We ran DD-PBE0 on HSE06 geometries on vanadium incorporated on the silicon sublattice in sinoite (disilicon dinitride oxide) (charge -1, spin 1, about C1 symmetry, nucleus: V with 1 O at 1.81 Å and 3 N at 1.92 to 1.95 Å, part of the defect and with the most spin) (remark: transition-metal guests' couplings missed their lab check; the orbital term is left out, and may be large) and found that its isotropic ⁵¹V hyperfine coupling a is -103 MHz and its axial ⁵¹V hyperfine coupling b (A∥ = a + 2b) is -28.2 MHz.